First-principles data

We ran HSE06 on r²SCAN+rVV10 geometries on B-doped rutile TiO2 (3 B on Ti sites and 1 on interstitial sites per 16 f.u.) (lowest arrangement found, stress-free, space group P1) (remark: not checked against measurements; the rutile cell can't hold a distortion that may lower it) and found that its theoretical band gap Eg is 3.58 eV.

We ran HSE06 on r²SCAN+rVV10 geometries on rock-salt SrO with 1 Mg for Sr in 16 formula units (stress-free, space group R3m) (remark: not checked against measurements) and found that its theoretical band gap Eg is 4.94 eV.

We ran DD-PBE0 on r²SCAN+rVV10 geometries on (Sc, Nb) co-doped BaZrO3 perovskite (1 Sc and 1 Nb on Zr sites per 8 f.u.) (lowest arrangement found, stress-free, space group C2/m) (remark: not checked against measurements; its symmetry isn't settled) and found that its theoretical band gap Eg is 4.30 eV.

We ran optB86b-vdW on a bilayer of GaSe-type Ga2SSe (Se-Ga-Ga-S from the bottom) on PtSe2 in AbC AccA stacking (sites lettered from the bottom, anions in capitals, strained to a common lattice) (remark: not checked against measurements) and found that its theoretical band gap Eg is 1.19 eV.

When zinc blende GaN with Mg on 4.17% of the cation sites and Sn on 4.17% of the cation sites (stress-free, one quasi-random Ga44Mg2Sn2N48 cell) is calculated with HSE06 on r²SCAN+rVV10 geometries (remark: this method missed its lab check), the theoretical band gap Eg (counting any defect levels) is 2.54 eV.

When perovskite SrZrO3 with 2 Ga for Zr and 1 O vacancy in 8 formula units (lowest arrangement found, stress-free, space group Amm2) is calculated with HSE06 on r²SCAN+rVV10 geometries (remark: not checked against measurements), the theoretical band gap Eg is 4.69 eV.

When o-ZrO2 (Pca2_1) anion-doped with Se on 3.12% of the anion sublattice (stress-free, Zr32O62Se2 cell) is calculated with HSE06 on r²SCAN+rVV10 geometries (remark: not checked against measurements), the theoretical band gap Eg (counting any defect levels) is 3.10 eV.

When beryllium-doped wurtzite ZnO (25% of cation sites) ((0001) film at -2% biaxial strain, one quasi-random Zn36Be12O48 cell, uniform polarization reversal through the layered hexagonal structure) is calculated with HSE06 on r²SCAN+rVV10 geometries, the theoretical band gap Eg (at the transition state) is 3.31 eV.

We ran LDA on zinc blende Zn0.67Mg0.33O with In on 8.33% of the cation sites and compensating vacancies on 4.17% of the cation sites (stress-free, one quasi-random Zn26Mg16In4O48 cell) (remark: the same calculation in HSE06 missed its lab check) and found that its theoretical band gap Eg (counting any defect levels) is 0.89 eV.

When anatase TiO2 with 1 Pb for Ti and 2 interstitial H in 16 formula units (lowest arrangement found, stress-free, space group C2) is calculated with HSE06 on r²SCAN+rVV10 geometries (remark: not checked against measurements), the theoretical band gap Eg is 2.67 eV.

When antipolar orthorhombic (Pbca) HfO2 with Sc on 6.25% of the cation sites and P on 6.25% of the cation sites (stress-free, one quasi-random Hf28Sc2P2O64 cell) is calculated with HSE06 on r²SCAN+rVV10 geometries (remark: not checked against measurements), the theoretical band gap Eg (counting any defect levels) is 5.45 eV.

When sphalerite-type AlN with 2.08% Ti occupancy of the cation sites and 2.08% C occupancy of the anion sites (stress-free, one quasi-random Al47TiCN47 cell) is calculated with HSE06 on r²SCAN+rVV10 geometries (remark: this method missed its lab check), the theoretical band gap Eg (counting any defect levels) is 4.00 eV.

We ran GGA-PBEsol on layered hexagonal (held flat) GaN with Sr on 8.33% of the cation sites and Ge on 8.33% of the cation sites (stress-free, one quasi-random Ga40Sr4Ge4N48 cell) (remark: the same calculation in HSE06 missed its lab check) and found that its theoretical band gap Eg (counting any defect levels) is 0.94 eV.

We ran HSE06 on r²SCAN+rVV10 geometries on Gd-substituted polar orthorhombic HfO2 with Gd on 12.5% of cation sites and 3.12% of the O sites vacant to compensate it ((111) film at +2% biaxial strain, one quasi-random Hf28Gd4O62 cell) (remark: not checked against measurements; 4f levels left out) and found that its theoretical band gap Eg (counting any defect levels) is 5.37 eV.

When Sn:ZrO2 in the antipolar Pbca phase, 6.25 cation% Sn (clamped to the polar phase's (111) plane at -2% biaxial strain, in its own lowest orientation, one quasi-random Zr30Sn2O64 cell) is calculated with HSE06 on r²SCAN+rVV10 geometries (remark: not checked against measurements), the theoretical band gap Eg (counting any defect levels) is 5.39 eV.

We ran r²SCAN+rVV10 on aluminum and yttrium co-doped monoclinic HfO2 (P21/c) on 3.12% and 3.12% of cation sites respectively, with 1.56% of O sites vacant for charge compensation (stress-free, one quasi-random Hf30AlYO63 cell) (remark: not checked against measurements) and found that its theoretical band gap Eg (counting any defect levels) is 4.39 eV.

We ran HSE06 on r²SCAN+rVV10 geometries on yttrium-doped tetragonal Hf0.25Zr0.75O2 (space group P42/nmc) with Y on 12.5% of its cation sites and compensating vacancies on 3.12% of its O sites (stress-free, one quasi-random Zr21Hf7Y4O62 cell) (remark: not checked against measurements) and found that its theoretical band gap Eg (counting any defect levels) is 5.60 eV.

We ran rev-vdW-DF2 with spin-orbit coupling on AbbA BaaB AccA CaaC-stacked 4-layer GaS (sites lettered from the bottom, anions in capitals) (remark: not checked against measurements) and found that its theoretical band gap Eg is 1.75 eV.

When Mg and Zr co-doped wurtzite Al0.75Sc0.25N (4.17% and 4.17% of cation sites, respectively) (stress-free, one quasi-random Al32Sc12Zr2Mg2N48 cell, uniform polarization reversal through the layered hexagonal structure) is calculated with HSE06 on r²SCAN+rVV10 geometries, the theoretical band gap Eg (at the transition state) is 2.98 eV.

We ran LDA on zinc blende AlN with P on 8.33% of the anion sites (stress-free, Al48P4N44 cell) (remark: the same calculation in HSE06 missed its lab check) and found that its theoretical band gap Eg (counting any defect levels) is 1.41 eV.

We ran HSE06 on P42/nmc Hf0.5Zr0.5O2 containing 3.12 cation% Al, 3.12 cation% Gd and compensating vacancies on 1.56% of O sites (stress-free, one quasi-random Hf15Zr15AlGdO63 cell) (remark: not checked against measurements; the tetragonal cell is distorted, and is tetragonal only on average; 4f levels left out) and found that its theoretical band gap Eg (counting any defect levels) is 5.81 eV.

We ran HSE06 on r²SCAN+rVV10 geometries on polar orthorhombic (Pca21) ZrO2 with Ba on 3.12% of the cation sites and Ta on 6.25% of the cation sites (stress-free, one quasi-random Zr29Ta2BaO64 cell, uniform polarization reversal with oxygen crossing the cation planes, through Pbcm) and found that its theoretical band gap Eg (at the transition state) is 4.95 eV.

When antipolar orthorhombic (Pbca) HfO2 with Gd on 6.25% of the cation sites and compensating vacancies on 1.56% of the O sites (clamped to the polar phase's (111) plane at 0% biaxial strain, in its own lowest orientation, one quasi-random Hf30Gd2O63 cell) is calculated with r²SCAN (remark: not checked against measurements; 4f levels left out), the theoretical band gap Eg (counting any defect levels) is 4.54 eV.

When a parallel bilayer of WGe2N4 in AbBcBbA BcCaCcB stacking (sites lettered from the bottom, anions in capitals) is calculated with optB86b-vdW (remark: not checked against measurements), the theoretical band gap Eg is 1.16 eV.

We ran HSE06 on r²SCAN+rVV10 geometries on zb-AlN:Sr,Zr with Sr on 8.33% and Zr on 8.33% of cation sites (stress-free, one quasi-random Al40Sr4Zr4N48 cell) (remark: this method missed its lab check) and found that its theoretical band gap Eg (counting any defect levels) is 3.02 eV.

When polar orthorhombic (Pca21) Hf0.5Zr0.5O2 (clamped to the polar phase's (011) plane at +2% biaxial strain, in its own lowest orientation, one quasi-random Hf16Zr16O64 cell) is calculated with HSE06 on r²SCAN+rVV10 geometries (remark: not checked against measurements), the theoretical band gap Eg is 5.67 eV.

We ran HSE06 on r²SCAN+rVV10 geometries on ZrO2 (polar orthorhombic, No. 29) doped with Al on 6.25% of cation sites and H on 3.12% of anion sites (stress-free, one quasi-random Zr30Al2O62H2 cell, uniform polarization reversal with the polar and spacer layers swapping roles) and found that its theoretical band gap Eg (at the transition state) is 5.46 eV.

We ran HSE06 on r²SCAN+rVV10 geometries on layered hexagonal phase of AlN containing magnesium at 6.25% and tungsten at 2.08% of the cation sites, constrained to stay flat (stress-free, one quasi-random Al44Mg3WN48 cell) (remark: this method missed its lab check) and found that its theoretical band gap Eg (counting any defect levels) is 2.05 eV.

We ran HSE06 on r²SCAN+rVV10 geometries on polar orthorhombic (Pca21) Hf0.5Zr0.5O2 with La on 12.5% of the cation sites and compensating vacancies on 3.12% of the O sites (clamped to the polar phase's (111) plane at 0% biaxial strain, in its own lowest orientation, one quasi-random Hf14Zr14La4O62 cell) (remark: not checked against measurements) and found that its theoretical band gap Eg (counting any defect levels) is 5.36 eV.

When Er-substituted SrHfO3 perovskite (2 Er replacing Hf, 1 O vacancy, 8-f.u. cell) (lowest arrangement found, stress-free, space group Pm) is calculated with DD-PBE0 on r²SCAN+rVV10 geometries (remark: not checked against measurements; 4f levels left out), the theoretical band gap Eg is 4.79 eV.

When a (100) superlattice of anatase TiO2 and GeO2 (2 and 1 cation planes in turn, stress-free, space group Imma) is calculated with DD-PBE0 on r²SCAN+rVV10 geometries (remark: not checked against measurements), the theoretical band gap Eg is 4.09 eV.

When monoclinic (P21/c) HfO2 with Sr on 3.12% of the cation sites and Ta on 6.25% of the cation sites (stress-free, one quasi-random Hf29Ta2SrO64 cell) is calculated with HSE06 (remark: not checked against measurements), the theoretical band gap Eg (counting any defect levels) is 5.26 eV.